First-principles data

We ran r2SCAN on a (1 0 1)-oriented surface of orthorhombic SnPd and found that its surface energy is 1.05 J/m2.
When a (1 1 0)-oriented surface of chromium silicide (Cr3Si4) [I4/mmm, #139] (treated as non-magnetic) is calculated with r2SCAN, the surface energy is 1.93 J/m2.
When a (2 1 0)-oriented surface of ThNdCN [P4/nmm, #129] is calculated with r2SCAN, the surface energy is 1.12 J/m2.
When a (0 1 0)-oriented surface of hafnium antimonide (HfSb) [Cmcm, #63] is calculated with r2SCAN, the surface energy is 0.62 J/m2.
When a (0 0 1)-oriented surface of Mn-Ag-In compound MnAg5In2 [Pmm2, #25] is calculated with r2SCAN, the surface energy is 0.82 J/m2.
When a (1 0 1)-oriented surface of sodium lanthanum tantalum oxide (NaLaTa2O7) [P4122, #91] is calculated with r2SCAN, the surface energy is 1.46 J/m2.
When a (2 1 1)-oriented surface of AlLaSrGeO6 [F-43m, #216] is calculated with r2SCAN, the surface energy is 1.43 J/m2.
We ran r2SCAN on a (2 1 3)-oriented surface of potassium zirconium nitride (KZr2N3) [I4/mmm, #139] and found that its surface energy is 1.47 J/m2.
We ran r2SCAN on the (100) surface of Na2Ca4(O2)5 [P21/c] and found that its surface energy is 0.32 J/m2.
We ran r2SCAN on a (0001)-oriented surface of CdSb2O6 [P312, #149] (remark: may be polar) and found that its surface energy is 1.25 J/m2.
When a (3 1 1)-oriented surface of Ir-Sn compound IrSn3 [Cmce, #64] is calculated with r2SCAN, the surface energy is 0.86 J/m2.
When the (0001) surface of Ba4CuZn3Si19 [R3c] is calculated with r2SCAN, the surface energy is 0.86 J/m2.
When a (11-20)-oriented surface of Pb26RbSe26F [R3m, #160] is calculated with r2SCAN, the surface energy is 0.35 J/m2.
When the (11-26) surface of ThPt12 [R-3m] is calculated with r2SCAN, the surface energy is 1.81 J/m2.
When a (01-15)-oriented surface of palmierite-type V2Sr3O8 is calculated with r2SCAN, the surface energy is 0.75 J/m2.
We ran r2SCAN on a (3 3 1)-oriented surface of half-Heusler TiFeTe (treated as non-magnetic) (remark: may be polar) and found that its surface energy is 1.77 J/m2.
When a (0 0 1)-oriented surface of Ga2CuLi4AsS8 [P-42m, #111] is calculated with r²SCAN+rVV10 (remark: may be polar), the surface energy is 1.35 J/m2.
We ran r2SCAN on a (1 0 -1)-oriented surface of Al3ZnGeN5 [P21, #4] and found that its surface energy is 2.16 J/m2.
When a (1 2 1)-oriented surface of rubidium cadmium oxide (Rb2CdO2) [Pbcn, #60] is calculated with r²SCAN+rVV10, the surface energy is 0.55 J/m2.
We ran r²SCAN+rVV10 on a (1 0 1)-oriented surface of potassium neodymium chloride (KNdCl4) [P4/mmm, #123] and found that its surface energy is 0.21 J/m2.
When a (01-12)-oriented surface of barium palladium nitride (Ba9Pd6N2) [R-3, #148] is calculated with r2SCAN (remark: may be polar), the surface energy is 0.56 J/m2.
We ran r2SCAN on a (1 0 5)-oriented surface of scandium zirconium nitride (Sc2ZrN) [Immm, #71] and found that its surface energy is 1.48 J/m2.
We ran r2SCAN on a (1 1 0)-oriented surface of magnesium zinc oxide (MgZn2O3) [Cmc21, #36] and found that its surface energy is 1.27 J/m2.
We ran r²SCAN+rVV10 on a (1 1 1)-oriented surface of tin telluride (SnTe) [Pm-3m, #221] (remark: perhaps lowered by a distortion) and found that its surface energy is 0.27 J/m2.